DFT results

[r2SCAN] Ga6SeTe5, Ge substituting for Ga (site 2 of 6) in a sheet, 1 in 18 (remark: doubtful): E_vac − E_F = 4.24 eV
[PBEsol] CeCu2Mg(10-10) surface (#194), 11.8 Å film: E_vac − E_F = 3.04 eV
[HSE06] CaIn2Ni2(0 0 1) surface (#12), 9.7 Å film: E_vac − E_F = 3.92 eV
[r2SCAN] RuTi3Zn2, (101)-oriented slab, about 9 Å thick ({310} on the underlying cubic axes): E_vac − E_F = 3.82 eV